DFT results

| compound | space group | system | functional | remark | result |
|---|---|---|---|---|---|
| K2SnBr4 | C2/m | - | HSE06 | - | calculated VBM–CBM gap 3.11 eV |
| zirconium tetrafluoride | - | point defect Va(Zr)^× in a sheet, 40-atom supercell | optB88-vdW | - | net spin magnetic moment per cell 4 μ_B; largest local spin magnetic moment μ_spin 0.496 μ_B |
| (001) orthorhombic Hf2TaGe6 surface | C222 | slab thickness = 6.9 Å | PBEsol | - | calculated VBM–CBM gap 0.00 eV |
| HgAlSCl | P3m1 | (11-20) surface, 5.4 Å film | HSE06 | - | calculated VBM–CBM gap 3.33 eV |
| TiAlN2 | I-42d | Ga substituting for Al, 1 in 8 | PBEsol | - | N(E) within ~0.4 eV of EF 0.538 states/eV per atom |
| rhombohedral Sr3Ag2 | R-3 | point defect Va(Sr)^× (14-fold site), silver-rich, 30 atoms/cell | HSE06 | doubtful: it includes the strain energy of another functional's geometry | formation energy E_f 0.49 eV |
| monoclinic Sn4PtS9Se | Cm | sheet, 2-layer stack | HISS | - | calculated direct band gap 2.640 eV |
| TiRh5Ga4 | P4/mmm | (110) surface, 8.3 Å film | r2SCAN | - | surface formation energy 1.58 J/m² |
| YbNi2Sn | Pm-3m | - | r2SCAN | doubtful | length of lattice vector a 6.460 Å |
| monoclinic As2S2O | C2 | - | PBEsol+D3(BJ) | doubtful: it includes the strain energy of another functional's geometry | mixing energy relative to As2O3 and As2S3 in the C2 structure 85.01 meV atom⁻¹ |
| tetragonal ordered Sc0.5In0.5N | P-4m2 | point defect In(Sc)^×, 32-atom supercell, referenced to the pure elements | r2SCAN | - | formation energy E_f 3.57 eV |
| Mo2Se3Te | - | sheet | LDA | doubtful | valence band maximum below the vacuum level 5.54 eV |
| monoclinic CsRbNa4AsP | C2 | - | SevenNet-0 (machine-learned potential) | doubtful: it relaxed to a cell whose proportions differ from the given one's by over 8% | formation enthalpy -0.32 eV per atom |
| tetragonal CaPt2GeSi | P4/nmm | - | HISS | - | N(E) within ~0.4 eV of EF 0.340 states/eV per atom |
| D88 pentatitanium trisilicide | - | point defect Re(Si), site fraction 1/12 | r2SCAN | - | length of lattice vector a 7.461 Å; lattice parameter c 5.134 Å; average of the 11 shortest interatomic distances from the doping site 2.695 Å; volume change per atom 0.826 % |
| tetragonal YMnRuC2 | I-4m2 | - | PBEsol+DMFT | - | largest screened d-shell local moment in the paramagnetic phase 0.516 μ_B; max. d-shell μ_inst 1.948 μ_B |